BeGa2S4 (space group I-4) was studied in r²SCAN, where its electron DOS effective mass equals 0.55 m_e, its N_C (300 K) equals 1e+19 per cm³, its CB1–CB2 separation equals 0.12 eV, its effective mass of a hole (m*_h) equals 0.85 m_e, its density of states effective mass of holes equals 2.7 m_e and its N_V (300 K) equals 1.1e+20 per cm³.

Within r²SCAN, Na3Gd(CO3)3 (space group Ama2) is found to have an electron DOS effective mass of 38 m_e, a N_C (300 K) of 5.9e+21 per cm³, an energy separation to the next conduction band of the same spin of 0.00 eV, an exchange splitting between the conduction band minima of the two spin channels of 1.09 eV, an effective mass of a hole (m*_h) of 3.3 m_e and a density of states effective mass of holes of 2.3 m_e.

NaCa3RuO6 (space group R-3c) was studied in r²SCAN, where its electron DOS effective mass equals 8.3 m_e, its N_C (300 K) equals 6e+20 per cm³, its energy separation to the next conduction band of the same spin equals 0.00 eV, its effective mass of a hole (m*_h) equals 4.4 m_e, its density of states effective mass of holes equals 13 m_e and its N_V (300 K) equals 1.2e+21 per cm³.

Li2Fe(CO3)2 (space group P21/c) was studied in r2SCAN+U, where its electron DOS effective mass equals 31 m_e, its N_C (300 K) equals 4.3e+21 per cm³, its energy separation to the next conduction band of the same spin equals 0.36 eV, its effective mass of a hole (m*_h) equals 21 m_e, its density of states effective mass of holes equals 16 m_e and its N_V (300 K) equals 1.6e+21 per cm³.